First-principles data

| Compound | Symmetry | System | Functional | Density of states N(E) averaged over approximately E_F ± 0.4 eV [states/eV per atom] |
|---|---|---|---|---|
| lanthanum copper gallium germanide LaCu2GaGe | P4/nmm | Al_Ga defect, 25% Al | DFT (r2SCAN) | 0.385 |
| LaSc2Ga2 | I4/mmm | neutral Ga-on-La antisite, 25-atom cell | r2SCAN+rVV10+SOC | 0.965 |
| Ni-Ag-In compound NiAg8In5 | Pm | Ni_Ag× defect (site 7 of 8), 28-atom cell | BEEF-vdW | 0.388 |
| rutile-type ruthenium dioxide | - | N_O defect, 12.5% N | r2SCAN+rVV10 | 0.622 |